crystal	symmetry	system	theory	result
CaMnO2	Pmmn	at 2 GPa	HSE06 hybrid DFT	magnetic moment 1.25 μB/atom
LuIrAl	P-62m	(0001)-plane biaxial strain: -3.6%, cell clamped out of plane	PET-OMAD-S (machine-learned potential)	lowest zone-centre optic mode frequency (negative when imaginary) 85.72 cm-1